trigonal palladium tin phosphide (Pd6Sn2P) (P31m) by PBEsol => D(E) averaged from about 0.4 eV below to about 0.4 eV above EF 0.264 states/eV per atom
ZrTiNb2N4 (P3m1), (11-20) surface, 6.0 Å film by PBEsol => γ_surf 2.76 J/m^2